Simulation summary

DFT (PBEsol) predicts that rhombohedral MnPtH6 (R-3) has an elastic constant C44 of 17.43 GPa, a highest zone-centre vibration of the computed cell of 2023 cm⁻¹, a largest spin moment on one atom of 3.658 μB, a Poisson's ratio (Hill average) of 0.300, a longitudinal speed of sound in a polycrystal of 3.111 km/s and a transverse speed of sound in a polycrystal of 1.663 km/s.

DFT-LDA gives MgCuIn (F-43m) an elastic constant C44 of 26.44 GPa, a Poisson's ratio (Hill average) of 0.323, a longitudinal speed of sound in a polycrystal of 4.306 km/s, a transverse speed of sound in a polycrystal of 2.201 km/s and an elastic Debye temperature of 275.3 K.

DFT (PBEsol) predicts that ZnIn4As4S (R3m) has an elastic constant C44 of 23.00 GPa, a Poisson's ratio (Hill average) of 0.303, a longitudinal speed of sound in a polycrystal of 4.125 km/s, a transverse speed of sound in a polycrystal of 2.193 km/s and an elastic Debye temperature of 244.5 K.

PET-OMat-S (machine-learned potential) predicts that Li2AuAs (P63/mmc) has an elastic constant C44 of 15.27 GPa, a Poisson's ratio (Hill average) of 0.295, a longitudinal speed of sound in a polycrystal of 3.451 km/s, a transverse speed of sound in a polycrystal of 1.860 km/s and an elastic Debye temperature of 239.7 K.

MACE-MPA-0 (machine-learned potential) predicts that rhombohedral YAuO2 (R-3m) has an elastic constant C44 of 17.52 GPa and a Poisson's ratio (Hill average) of 0.369.

SevenNet-0 (machine-learned potential) predicts that tetragonal FePtCoNi5 (P4/mmm) has an elastic constant C44 of 87.65 GPa, a Poisson's ratio (Hill average) of 0.389, a longitudinal speed of sound in a polycrystal of 5.112 km/s, a transverse speed of sound in a polycrystal of 2.180 km/s and an elastic Debye temperature of 323.6 K.

PET-OMat-S (machine-learned potential) gives tetragonal NbNiGe (P4/nmm) an elastic constant C44 of 80.50 GPa, a Poisson's ratio (Hill average) of 0.301, a longitudinal speed of sound in a polycrystal of 5.883 km/s, a transverse speed of sound in a polycrystal of 3.139 km/s and an elastic Debye temperature of 427.7 K.

PET-MAD-S 1.6 (machine-learned potential) gives tetragonal Hf2ZrRh (P4/mmm) an elastic constant C44 of 62.40 GPa, a Poisson's ratio (Hill average) of 0.317, a longitudinal speed of sound in a polycrystal of 3.768 km/s, a transverse speed of sound in a polycrystal of 1.952 km/s and an elastic Debye temperature of 240.1 K.